Relaxed structures from a DFT study of these cases:
- an N vacancy with added H near the interface of Al2O3 on GaN(0001)
- an N vacancy near the interface of Al2O3 on GaN(0001)

They can include metastable forms and reference structures, such as a clean host or a free molecule. Learned potentials proposed many of the starting structures, and made any amorphous part.

A periodic cell (Al52Ga75H5N74O79, charge -1, net moment 1 μB), relaxed in HSE06:
285
Lattice="11.4785 0 0 -0.4415 11.47 0 -0.3313 -0.3754 23.6772" pbc="T T T"
N 7.856 5.493 0.039
N 0.788 10.084 0.038
N 8.735 2.449 0.115
N 2.522 3.999 0.078
N 10.95 4.779 0.114
N 6.533 0.167 0.237
N 0.331 1.679 0.192
N 4.744 6.262 0.163
N 6.958 8.552 0.153
N 3.9 9.362 0.186
N 1.679 7.058 0.251
N 10.04 7.829 0.292
N 9.15 10.883 0.284
Ga 5.153 1.479 0.678
Ga 2.152 2.188 0.702
Ga 7.35 3.733 0.676
Ga 4.308 4.466 0.749
Ga 2.539 10.622 0.747
Ga 10.471 3.003 0.767
Ga 1.218 5.237 0.797
Ga 9.573 5.998 0.798
Ga 6.55 6.746 0.771
Ga 3.476 7.569 0.817
Ga 0.337 8.352 0.835
Ga 5.662 9.823 0.832
Ga 10.96 11.33 0.804
Ga 8.294 0.724 0.856
Ga 8.68 9.078 0.889
N 5.176 1.436 2.664
N 2.105 2.19 2.667
N 10.494 2.96 2.714
N 7.387 3.722 2.672
N 4.302 4.485 2.705
N 1.219 5.253 2.734
N 9.602 6.01 2.745
N 6.522 6.782 2.727
N 3.431 7.556 2.749
N 2.532 10.614 2.708
N 10.948 11.363 2.743
N 8.28 0.682 2.779
N 0.346 8.323 2.764
N 8.716 9.083 2.808
N 5.64 9.847 2.765
Ga 3.423 0.927 3.348
Ga 5.63 3.21 3.337
Ga 6.498 0.178 3.374
Ga 0.347 1.687 3.361
Ga 8.717 2.477 3.371
Ga 2.544 3.965 3.352
Ga 10.929 4.74 3.377
Ga 7.831 5.493 3.362
Ga 4.754 6.267 3.36
Ga 1.666 7.036 3.39
Ga 10.054 7.795 3.397
Ga 6.949 8.56 3.411
Ga 3.86 9.348 3.379
Ga 0.789 10.099 3.414
Ga 9.172 10.875 3.406
N 6.505 0.172 5.318
N 3.413 0.922 5.303
N 0.339 1.675 5.314
N 8.723 2.458 5.321
N 5.629 3.215 5.293
N 2.537 3.963 5.297
N 10.917 4.731 5.317
N 7.832 5.508 5.309
N 4.747 6.281 5.306
N 1.656 7.024 5.325
N 10.059 7.795 5.341
N 6.958 8.576 5.348
N 3.855 9.344 5.323
N 9.177 10.869 5.348
N 0.776 10.082 5.354
Ga 4.3 4.495 5.932
Ga 8.278 0.669 5.965
Ga 5.172 1.439 5.956
Ga 2.095 2.192 5.978
Ga 10.496 2.946 5.972
Ga 7.393 3.729 5.955
Ga 1.209 5.235 5.955
Ga 9.597 6.012 5.965
Ga 6.513 6.785 5.961
Ga 3.413 7.551 5.966
Ga 0.347 8.288 6.017
Ga 8.74 9.077 5.984
Ga 5.623 9.857 5.966
Ga 2.534 10.615 5.987
Ga 10.945 11.366 6.003
N 8.28 0.655 7.912
N 5.157 1.448 7.899
N 2.086 2.186 7.934
N 10.495 2.917 7.923
N 7.394 3.733 7.901
N 4.293 4.515 7.872
N 1.178 5.191 7.874
N 9.585 6.01 7.906
N 6.522 6.808 7.902
N 3.405 7.563 7.9
N 8.758 9.077 7.927
N 5.623 9.875 7.905
N 2.52 10.617 7.931
N -0.077 -0.123 7.955
N 0.356 8.26 7.965
Ga 8.717 2.442 8.537
Ga 5.609 3.239 8.509
Ga 2.54 3.981 8.542
Ga 10.881 4.721 8.549
Ga 4.741 6.31 8.512
Ga 6.969 8.61 8.523
Ga 3.849 9.347 8.545
Ga 6.496 0.199 8.554
Ga 3.402 0.922 8.596
Ga 0.339 1.652 8.625
Ga 7.826 5.524 8.564
Ga 10.065 7.77 8.602
Ga 0.786 10.034 8.628
Ga 9.187 10.867 8.581
Ga 1.665 6.935 8.701
N 5.595 3.283 10.432
N 4.778 6.358 10.439
N 6.485 0.284 10.498
N 8.715 2.46 10.47
N 2.542 4.05 10.498
N 10.809 4.714 10.509
N 7.79 5.535 10.523
N 6.978 8.683 10.454
N 3.887 9.452 10.478
N 9.212 10.894 10.528
N 3.363 0.955 10.552
N 0.335 1.631 10.622
N 10.011 7.758 10.551
N 0.797 9.966 10.589
Ga 1.131 5.453 10.848
Ga 7.366 3.725 11.048
Ga 10.46 2.93 11.123
Ga 4.326 4.593 11.071
Ga 6.52 6.886 11.098
Ga 8.758 9.123 11.106
Ga 5.652 9.963 11.058
Ga 8.277 0.689 11.165
Ga 5.123 1.544 11.159
Ga 2.093 2.285 11.192
Ga 3.55 7.687 11.155
Ga 2.52 10.622 11.219
Ga 9.523 6.005 11.259
Ga 0.319 8.146 11.331
Ga -0.501 11.258 11.284
H 2.007 7.734 11.689
H 8.331 0.656 12.706
O 1.06 5.126 12.742
O 4.818 1.945 12.938
O 7.315 3.388 12.878
O 4.768 4.787 12.923
O 6.688 7.405 12.858
O 4.089 7.546 12.928
O 9.101 9.022 12.943
O 5.416 10.023 12.887
O 1.834 2.535 13.046
O 10.388 3.033 13.064
O 9.072 6.136 13.142
O -0.216 10.771 13.103
O 2.594 10.863 13.119
O 0.15 7.923 13.325
Al 5.6 3.319 13.738
Al 0.5 3.679 13.738
Al 8.233 7.693 13.687
Al 5.411 8.407 13.828
Al 8.73 2.916 13.871
Al 4.091 6.106 13.927
Al 0.84 6.418 13.912
Al 4.219 10.875 13.918
Al 10.602 9.291 14.071
Al 1.159 11.211 14.326
Al 2.802 2.47 14.548
O 2.455 6.23 14.714
O 8.644 1.347 14.754
O -0.28 5.246 14.8
Al 9.344 5.731 14.922
O 7.001 8.624 14.888
O 5.504 0.489 15.017
O 4.115 3.61 15.013
O 4.319 9.428 14.98
O 5.121 6.835 15.128
O 9.58 7.611 15.137
O 0.402 0.85 15.158
O 6.639 2.989 15.234
O 8.973 4.016 15.187
O 9.468 10.271 15.244
O 2.993 0.828 15.257
O 0.737 9.73 15.279
Al 10.142 0.535 15.365
O 1.318 3.222 15.36
Al 7.007 1.184 15.583
O 7.549 5.935 15.732
Al 7.992 9.644 15.964
Al 6.529 7.325 16.16
Al 7.465 4.215 16.304
Al 4.474 0.862 16.494
Al 2.454 6.501 16.469
O 7.252 11.097 16.547
Al 0.619 1.995 16.629
Al -0.115 5.041 16.595
Al 4.358 3.972 16.735
Al 4.089 9.166 16.658
O 2.597 8.23 16.831
O 10.325 1.444 16.852
O 0.79 6.465 16.876
Al 0.995 9.124 16.893
O 9.779 5.806 16.976
Al 9.619 7.587 17.026
O 7.986 8.296 17.127
O 6.14 1.435 17.203
O 3.819 2.386 17.308
O 5.929 4.506 17.4
O 3.248 5.234 17.413
O 5.342 8.077 17.376
O 10.79 8.867 17.44
O -0.016 3.555 17.527
O 3.963 10.763 17.457
O 8.511 3.813 17.784
Al 9.561 2.452 18.037
Al 7.14 0.361 18.065
O 1.492 1.405 18.124
O 1.555 9.859 18.489
Al 9.077 5.344 18.698
O 8.49 1.173 18.758
Al 3.31 2.334 18.993
O 9.7 7.203 19.01
Al 5.064 7.684 19.078
Al 10.275 9.3 19.109
Al 1.525 -0.012 19.207
Al 5.895 4.639 19.218
O 5.901 10.788 19.243
O -0.636 11.018 19.304
Al 0.311 3.457 19.388
O 2.136 3.686 19.353
Al 2.923 5.33 19.364
O 4.646 6.016 19.434
O 3.736 8.815 19.434
O 8.686 10.113 19.375
Al 4.079 10.655 19.35
O 10.555 2.19 19.515
O 10.703 4.943 19.493
O 1.664 6.648 19.467
O 3.385 0.608 19.602
Al 9.854 0.493 19.683
O 4.811 3.274 19.695
O 7.543 5.2 19.715
Al 1.931 8.45 19.658
Al -0.201 6.661 19.825
Al 7.109 9.686 19.868
O 6.489 8.098 19.954
O 0.104 8.502 20.088
O 1.57 -0.278 21.138
O 0.539 3.61 21.315
O 3.042 5.136 21.303
O 3.967 10.624 21.321
O 9.313 0.624 21.416
O 6.729 2.092 21.355
O 5.805 4.776 21.533
O 2.03 8.656 21.475
O 3.397 2.281 21.55
Al 5.238 2.942 21.568
O 8.958 3.85 21.591
O 10.782 6.321 21.567
O 7.235 9.758 21.638
Al 3.155 0.454 21.678
Al 7.603 5.128 21.656
O 8.016 6.92 21.733
O 4.821 7.644 21.748
O 10.023 9.261 21.751
Al 0.468 9.594 21.769
Al 8.342 2.13 21.908
Al 2.235 3.643 21.867
Al 10.606 4.515 21.9
Al 6.626 8.069 21.895
Al 4.474 5.896 21.979
Al 3.656 9.007 22.009
Al 9.624 7.524 22.146
Al 8.758 10.472 22.143
H 6.238 -0.24 22.896
H -0.021 1.281 22.851
H 1.341 6.711 22.911
N 3.087 0.506 23.652
N 5.254 2.861 23.651

A periodic cell (Al52Ga75H5N74O79, charge -1, net moment 1 μB), relaxed in HSE06:
285
Lattice="11.4785 0 0 -0.4415 11.47 0 -0.3313 -0.3754 23.6772" pbc="T T T"
N 7.847 5.49 0.045
N 0.788 10.081 0.05
N 8.727 2.447 0.122
N 2.519 4.001 0.061
N 10.941 4.777 0.117
N 6.523 0.162 0.242
N 0.324 1.679 0.194
N 4.736 6.26 0.177
N 6.948 8.55 0.16
N 3.891 9.354 0.184
N 1.669 7.056 0.259
N 10.029 7.828 0.307
N 9.142 10.889 0.29
Ga 5.144 1.476 0.676
Ga 2.147 2.192 0.693
Ga 7.34 3.732 0.679
Ga 4.298 4.462 0.75
Ga 10.464 3.002 0.771
Ga 1.213 5.232 0.793
Ga 9.563 5.995 0.802
Ga 6.542 6.744 0.78
Ga 3.466 7.566 0.824
Ga 0.329 8.35 0.843
Ga 5.648 9.818 0.836
Ga 2.536 10.618 0.751
Ga 10.956 11.329 0.806
Ga 8.283 0.722 0.86
Ga 8.668 9.081 0.892
N 5.165 1.434 2.667
N 2.094 2.191 2.664
N 10.48 2.96 2.717
N 7.374 3.722 2.677
N 4.289 4.484 2.711
N 1.207 5.25 2.736
N 6.506 6.78 2.739
N 2.523 10.608 2.715
N 10.935 11.362 2.745
N 8.264 0.681 2.784
N 9.587 6.007 2.75
N 3.415 7.552 2.757
N 0.333 8.321 2.773
N 8.698 9.082 2.813
N 5.622 9.842 2.772
Ga 3.41 0.924 3.345
Ga 5.618 3.209 3.338
Ga 6.482 0.173 3.378
Ga 0.335 1.688 3.357
Ga 8.703 2.477 3.373
Ga 2.531 3.964 3.356
Ga 10.916 4.739 3.379
Ga 7.816 5.492 3.369
Ga 4.737 6.266 3.373
Ga 1.651 7.031 3.396
Ga 10.036 7.793 3.396
Ga 6.933 8.558 3.419
Ga 3.845 9.338 3.392
Ga 0.777 10.099 3.413
Ga 9.158 10.874 3.404
N 6.485 0.163 5.327
N 3.398 0.916 5.301
N 0.321 1.679 5.309
N 8.706 2.458 5.324
N 5.615 3.216 5.296
N 2.523 3.962 5.306
N 10.9 4.733 5.321
N 7.811 5.508 5.318
N 4.722 6.284 5.327
N 1.631 7.021 5.334
N 10.033 7.795 5.341
N 3.833 9.324 5.342
N 9.157 10.867 5.345
N 6.936 8.574 5.36
N 0.759 10.086 5.353
Ga 4.288 4.492 5.941
Ga 8.262 0.667 5.962
Ga 5.155 1.44 5.95
Ga 2.077 2.184 5.972
Ga 10.479 2.947 5.973
Ga 7.377 3.728 5.963
Ga 1.19 5.234 5.963
Ga 9.578 6.012 5.968
Ga 6.492 6.783 5.975
Ga 3.376 7.538 6.003
Ga 0.32 8.294 6.006
Ga 8.718 9.078 5.985
Ga 5.596 9.847 5.98
Ga 2.521 10.608 5.987
Ga 10.922 11.371 5.992
N -0.11 -0.108 7.939
N 8.264 0.655 7.908
N 5.142 1.451 7.891
N 2.069 2.172 7.925
N 10.477 2.924 7.923
N 7.38 3.734 7.912
N 4.288 4.513 7.883
N 1.164 5.192 7.89
N 9.566 6.013 7.911
N 6.495 6.806 7.919
N 0.314 8.287 7.947
N 8.728 9.082 7.931
N 5.58 9.857 7.928
N 2.512 10.605 7.931
N 3.336 7.532 7.96
Ga 6.479 0.196 8.529
Ga 8.704 2.441 8.542
Ga 5.599 3.233 8.522
Ga 2.537 3.962 8.525
Ga 4.716 6.306 8.545
Ga 6.946 8.608 8.536
Ga 3.394 0.911 8.582
Ga 0.316 1.656 8.622
Ga 10.865 4.724 8.557
Ga 7.809 5.525 8.578
Ga 10.034 7.778 8.596
Ga 3.805 9.312 8.582
Ga 0.758 10.069 8.602
Ga 9.165 10.868 8.587
Ga 1.563 6.957 8.726
N 6.474 0.277 10.458
N 3.384 0.918 10.534
N 8.716 2.458 10.475
N 5.603 3.268 10.454
N 2.596 3.958 10.476
N 10.832 4.732 10.51
N 7.796 5.544 10.544
N 4.765 6.361 10.471
N 10.06 7.764 10.544
N 6.972 8.686 10.47
N 3.825 9.352 10.532
N 0.768 10.086 10.547
N 9.19 10.889 10.537
N 0.315 1.647 10.616
Ga 1.237 5.305 10.873
Ga 5.613 9.969 11.022
Ga 5.128 1.517 11.143
Ga 10.455 2.947 11.135
Ga 7.374 3.723 11.061
Ga 4.34 4.585 11.087
Ga 6.511 6.893 11.11
Ga 8.773 9.108 11.12
Ga 8.256 0.682 11.168
Ga 2.097 2.218 11.168
Ga 0.431 8.226 11.17
Ga 2.502 10.608 11.214
Ga 9.55 6.02 11.267
Ga 3.499 7.607 11.328
Ga -0.537 11.287 11.302
H 2.487 6.448 11.86
H 8.281 0.64 12.709
O 0.93 4.979 12.715
O 5.394 10.244 12.841
O 7.313 3.324 12.878
O 4.827 4.765 12.942
O 6.668 7.444 12.879
O 4.825 1.808 12.968
O 1.863 2.446 13.012
O 9.072 8.966 12.957
O 10.39 2.963 13.085
O 4.197 7.66 13.069
O 0.197 7.822 13.125
O -0.26 10.717 13.111
O 2.543 10.827 13.093
O 9.083 6.101 13.152
Al 0.52 3.566 13.742
Al 8.221 7.629 13.713
Al 5.47 8.706 13.742
Al 5.616 3.242 13.759
Al 0.88 6.346 13.817
Al 8.731 2.896 13.899
Al 4.158 6.118 13.913
Al 4.149 11.142 13.935
Al 10.595 9.182 14.058
Al 1.137 11.049 14.322
Al 2.855 2.354 14.494
O 2.482 6.161 14.575
O 8.707 1.328 14.783
O -0.199 5.25 14.842
Al 9.446 5.717 14.93
O 6.919 8.588 14.924
O 4.16 3.483 14.99
O 4.399 9.578 14.961
O 5.614 0.554 15.071
O 9.606 7.614 15.11
O 3.162 0.703 15.169
O 6.707 2.99 15.235
O 8.984 4.04 15.173
O 0.7 9.51 15.202
O 0.502 0.715 15.258
O 1.385 3.105 15.303
O 9.45 10.247 15.252
Al 10.213 0.501 15.391
O 4.845 6.529 15.492
Al 7.102 1.205 15.642
O 7.545 5.97 15.72
Al 7.97 9.627 15.974
Al 6.428 7.271 16.185
Al 7.482 4.245 16.289
Al 2.789 6.566 16.29
Al 4.583 0.906 16.531
Al 0.687 2.039 16.644
Al 0.066 5.229 16.626
Al 4.175 9.288 16.638
O 7.274 11.086 16.592
Al 4.364 3.992 16.693
O 0.968 6.745 16.685
O 2.775 8.273 16.746
O 10.382 1.583 16.794
Al 1.003 8.746 16.795
O 9.887 5.837 16.956
Al 9.577 7.589 17.039
O 7.969 8.286 17.129
O 6.232 1.49 17.26
O 3.856 2.391 17.301
O 5.942 4.499 17.389
O 3.187 5.195 17.382
O 5.383 8.168 17.395
O 10.775 8.822 17.425
O 0.218 3.706 17.508
O 4.047 10.829 17.508
O 8.548 3.854 17.765
Al 9.535 2.456 18.026
Al 7.165 0.35 18.107
O 1.564 1.414 18.12
O 1.538 9.756 18.427
Al 9.093 5.352 18.715
O 8.538 1.162 18.754
Al 3.311 2.316 18.978
O 9.665 7.155 19.016
Al 1.587 -0.069 19.127
Al 5.065 7.703 19.076
Al 10.339 9.358 19.058
Al 5.891 4.631 19.203
O -0.595 11.062 19.236
Al 2.914 5.341 19.323
O 5.951 10.781 19.294
Al 0.347 3.497 19.366
O 2.174 3.677 19.409
O 4.639 6.022 19.376
O 1.623 6.642 19.427
O 8.74 10.113 19.394
Al 4.127 10.655 19.397
O 10.591 2.226 19.451
O 10.707 4.945 19.51
O 3.743 8.824 19.472
O 3.401 0.583 19.606
Al 1.923 8.445 19.649
Al 9.91 0.522 19.69
O 4.827 3.258 19.695
O 7.541 5.18 19.717
Al -0.234 6.673 19.854
Al 7.164 9.652 19.867
O 6.496 8.084 19.961
O 0.077 8.506 20.095
O 1.581 -0.317 21.114
O 0.536 3.614 21.313
O 3.039 5.163 21.293
O 3.977 10.621 21.347
O 9.349 0.64 21.415
O 6.734 2.082 21.36
O 5.795 4.778 21.535
O 2.02 8.624 21.474
O 3.404 2.272 21.553
Al 5.238 2.935 21.557
O 8.955 3.846 21.593
O 10.773 6.324 21.588
O 7.264 9.742 21.639
Al 3.146 0.445 21.674
Al 7.595 5.124 21.652
O 8.014 6.914 21.742
Al 2.242 3.649 21.831
O 4.824 7.635 21.752
O 10.036 9.265 21.789
Al 0.469 9.581 21.778
Al 8.343 2.131 21.918
Al 10.604 4.512 21.9
Al 6.625 8.064 21.901
Al 4.468 5.893 21.996
Al 3.648 8.991 22.002
Al 8.773 10.479 22.147
Al 9.615 7.531 22.162
H 6.226 -0.247 22.901
H -0.034 1.284 22.853
H 1.335 6.713 22.918
N 3.077 0.502 23.653
N 5.249 2.858 23.655

A periodic cell (Al52Ga75H5N74O79, charge -2), relaxed in HSE06:
285
Lattice="11.4785 0 0 -0.4415 11.47 0 -0.3313 -0.3754 23.6772" pbc="T T T"
N 7.849 5.486 0.04
N 0.788 10.077 0.043
N 8.729 2.443 0.117
N 2.521 3.997 0.054
N 10.942 4.773 0.109
N 6.528 0.159 0.237
N 0.326 1.674 0.186
N 4.739 6.257 0.171
N 6.952 8.546 0.155
N 3.895 9.353 0.179
N 1.673 7.053 0.251
N 10.03 7.825 0.302
N 9.142 10.884 0.282
Ga 5.147 1.472 0.673
Ga 2.149 2.188 0.686
Ga 7.344 3.729 0.679
Ga 4.301 4.459 0.743
Ga 2.537 10.614 0.746
Ga 10.467 2.999 0.765
Ga 1.215 5.228 0.786
Ga 9.566 5.992 0.799
Ga 6.545 6.741 0.778
Ga 3.47 7.563 0.819
Ga 0.331 8.346 0.838
Ga 5.653 9.814 0.834
Ga 10.957 11.324 0.801
Ga 8.287 0.719 0.859
Ga 8.672 9.077 0.892
N 5.175 1.431 2.66
N 2.102 2.184 2.653
N 10.487 2.955 2.708
N 7.384 3.72 2.672
N 4.3 4.481 2.7
N 1.215 5.245 2.726
N 9.595 6.006 2.744
N 6.517 6.777 2.734
N 3.426 7.549 2.749
N 2.531 10.604 2.707
N 10.943 11.356 2.738
N 8.274 0.678 2.781
N 0.341 8.317 2.765
N 8.71 9.078 2.81
N 5.635 9.839 2.767
Ga 3.421 0.92 3.341
Ga 5.627 3.207 3.337
Ga 2.543 3.958 3.345
Ga 6.493 0.17 3.379
Ga 0.343 1.683 3.353
Ga 8.712 2.474 3.374
Ga 10.922 4.736 3.373
Ga 7.826 5.49 3.373
Ga 4.748 6.263 3.37
Ga 1.661 7.028 3.391
Ga 10.049 7.79 3.401
Ga 6.945 8.555 3.423
Ga 3.856 9.336 3.389
Ga 0.786 10.093 3.414
Ga 9.168 10.869 3.407
N 6.501 0.163 5.322
N 3.416 0.912 5.291
N 0.332 1.673 5.299
N 8.718 2.456 5.321
N 5.631 3.216 5.29
N 2.542 3.952 5.285
N 10.906 4.728 5.308
N 7.828 5.509 5.318
N 4.739 6.281 5.315
N 1.648 7.014 5.321
N 10.057 7.793 5.343
N 3.852 9.324 5.33
N 0.775 10.079 5.35
N 9.172 10.861 5.345
N 6.958 8.571 5.359
Ga 4.301 4.493 5.941
Ga 1.204 5.219 5.94
Ga 8.279 0.665 5.966
Ga 5.171 1.441 5.953
Ga 2.091 2.178 5.964
Ga 10.492 2.945 5.974
Ga 7.39 3.73 5.969
Ga 9.596 6.013 5.981
Ga 6.505 6.782 5.983
Ga 3.395 7.537 5.997
Ga 0.347 8.284 6.023
Ga 8.742 9.07 6
Ga 5.616 9.845 5.981
Ga 2.539 10.605 5.987
Ga 10.939 11.365 5.995
N 1.177 5.152 7.842
N -0.089 -0.116 7.935
N 8.287 0.657 7.906
N 5.163 1.458 7.89
N 2.083 2.155 7.907
N 10.49 2.918 7.918
N 7.395 3.742 7.913
N 4.299 4.517 7.875
N 9.59 6.02 7.921
N 6.511 6.809 7.919
N 3.36 7.538 7.933
N 8.768 9.071 7.943
N 5.614 9.859 7.918
N 2.536 10.606 7.919
N 0.368 8.268 7.963
Ga 6.501 0.199 8.53
Ga 8.717 2.446 8.546
Ga 5.61 3.247 8.532
Ga 2.548 3.944 8.514
Ga 6.977 8.607 8.543
Ga 3.413 0.909 8.579
Ga 0.332 1.651 8.621
Ga 10.891 4.721 8.559
Ga 7.829 5.537 8.591
Ga 4.721 6.319 8.563
Ga 10.098 7.776 8.641
Ga 3.833 9.313 8.588
Ga 0.788 10.062 8.612
Ga 9.188 10.865 8.591
Ga 1.614 6.886 8.72
N 2.601 3.917 10.448
N 6.506 0.295 10.454
N 3.409 0.942 10.525
N 8.722 2.478 10.475
N 5.604 3.304 10.461
N 10.854 4.742 10.5
N 4.708 6.419 10.474
N 7.017 8.694 10.472
N 3.874 9.403 10.51
N 0.8 10.13 10.542
N 9.21 10.894 10.537
N 0.319 1.656 10.615
N 7.803 5.579 10.555
N 10.185 7.782 10.589
Ga 1.307 5.326 10.871
Ga 5.639 9.975 11.008
Ga 5.152 1.538 11.125
Ga 10.465 2.968 11.125
Ga 7.377 3.753 11.065
Ga 4.303 4.639 11.088
Ga 6.462 6.919 11.103
Ga 8.834 9.097 11.12
Ga 8.28 0.694 11.165
Ga 2.105 2.216 11.163
Ga 2.544 10.633 11.195
Ga -0.074 -0.176 11.293
Ga 9.587 6.046 11.262
Ga 0.658 8.287 11.327
Ga 3.232 7.673 11.37
H 2.703 6.052 11.925
H 8.321 0.662 12.707
O 0.831 4.999 12.711
O 5.415 10.257 12.834
O 7.307 3.323 12.88
O 4.834 4.747 12.947
O 6.632 7.456 12.881
O 4.869 1.755 12.968
O 1.858 2.473 13.015
O 9.05 8.987 12.972
O 10.374 2.956 13.086
O 4.141 7.679 13.05
O -0.253 10.72 13.114
O 2.55 10.873 13.088
O 9.057 6.115 13.153
O 0.133 7.841 13.247
Al 5.604 3.233 13.749
Al 0.493 3.575 13.731
Al 8.193 7.643 13.701
Al 5.428 8.706 13.716
Al 4.085 6.117 13.842
Al 0.824 6.343 13.84
Al 8.723 2.896 13.893
Al 4.177 11.184 13.883
Al 10.581 9.205 14.068
Al 1.141 11.072 14.329
Al 2.805 2.372 14.521
O 2.433 6.139 14.572
O 8.682 1.338 14.797
O -0.249 5.256 14.868
Al 9.408 5.725 14.921
O 6.88 8.581 14.933
O 4.378 9.598 14.938
O 4.135 3.468 14.989
O 5.587 0.558 15.09
O 9.542 7.609 15.136
O 0.47 0.739 15.247
O 3.114 0.733 15.197
O 6.673 2.993 15.245
O 8.951 4.046 15.174
O 0.694 9.557 15.236
O 1.343 3.128 15.311
O 9.428 10.251 15.263
Al 10.187 0.507 15.395
O 4.776 6.514 15.462
Al 7.075 1.214 15.65
O 7.505 5.966 15.743
Al 7.939 9.624 15.975
Al 6.359 7.25 16.148
Al 7.458 4.241 16.295
Al 2.791 6.563 16.267
Al 4.546 0.909 16.528
Al 0.658 2.043 16.644
Al 0.038 5.239 16.638
Al 4.153 9.296 16.609
O 7.249 11.091 16.59
Al 4.347 3.993 16.684
O 0.958 6.743 16.694
O 2.763 8.271 16.736
O 10.358 1.58 16.807
Al 0.993 8.745 16.795
O 9.861 5.848 16.997
Al 9.543 7.602 17.031
O 7.954 8.321 17.164
O 6.206 1.493 17.273
O 3.836 2.4 17.311
O 5.919 4.498 17.394
O 3.174 5.197 17.384
O 5.353 8.156 17.375
O 10.767 8.807 17.435
O 0.192 3.712 17.52
O 4.026 10.825 17.503
O 8.528 3.852 17.774
Al 9.511 2.454 18.037
Al 7.144 0.349 18.105
O 1.535 1.415 18.123
O 1.537 9.755 18.434
Al 9.082 5.361 18.719
O 8.518 1.155 18.762
Al 3.308 2.32 18.989
Al 1.57 -0.073 19.122
O 9.655 7.173 19.059
Al 5.054 7.699 19.059
Al 10.318 9.332 19.067
Al 5.88 4.63 19.203
O -0.608 11.045 19.238
Al 2.902 5.342 19.311
O 5.935 10.769 19.286
Al 0.333 3.489 19.367
O 2.164 3.676 19.414
O 4.629 6.019 19.378
O 1.613 6.64 19.433
O 8.73 10.115 19.409
Al 4.11 10.648 19.384
O 10.573 2.22 19.459
O 10.691 4.943 19.531
O 3.737 8.816 19.472
O 3.389 0.582 19.602
Al 1.918 8.443 19.65
Al 9.897 0.507 19.685
O 4.824 3.255 19.703
O 7.529 5.182 19.719
Al -0.239 6.673 19.863
Al 7.151 9.642 19.854
O 6.484 8.074 19.952
O 0.079 8.507 20.105
O 1.573 -0.317 21.114
O 0.53 3.603 21.313
O 3.033 5.162 21.292
O 3.971 10.619 21.339
O 9.342 0.635 21.414
O 6.732 2.077 21.358
O 3.399 2.268 21.548
O 5.791 4.775 21.536
O 2.021 8.622 21.475
Al 5.237 2.931 21.56
O 8.949 3.843 21.591
O 10.778 6.324 21.598
O 7.252 9.737 21.63
Al 3.14 0.441 21.668
Al 7.59 5.121 21.652
O 8.01 6.91 21.739
Al 2.238 3.647 21.823
O 4.822 7.632 21.752
O 10.027 9.26 21.785
Al 0.466 9.576 21.772
Al 8.341 2.127 21.915
Al 10.6 4.51 21.89
Al 6.62 8.059 21.896
Al 4.463 5.891 21.99
Al 3.649 8.99 21.997
Al 8.763 10.472 22.138
Al 9.612 7.528 22.158
H -0.032 1.277 22.845
H 6.231 -0.251 22.896
H 1.339 6.711 22.911
N 3.08 0.498 23.646
N 5.251 2.854 23.649
